## clean Si(001)-2×1, band of the Si-H stretch of SiH bonded to Ge and two Si (one mode per cell) at the reacting site after the step SiH3CH3(g) → SiH2CH3* + H* (at the two atoms of one dimer (bare Si and bare Ge)), 2.4 nm² cell
rev-vdW-DF2 results
remark: not checked against measurements; the product may have lower forms
I_IR per cell (E ⊥ surface): 10 km/mol